Simulation summary

r²SCAN+rVV10, Reuss's bound at 300 K run on RbNa2Bi in Fm-3m finished: Reuss-averaged bulk modulus BR at room temperature (r2SCAN+vdW) = 16.5 GPa
r²SCAN+rVV10, Reuss's bound at 300 K run on InAl4N5 in P2_1 finished: Reuss-averaged bulk modulus BR at room temperature (r2SCAN+vdW) = 191.8 GPa